{"formula": "LaFe2Si", "sg": "R3m", "xc": "HSE06", "magnetic moment per atom [μB/atom]": 1.02}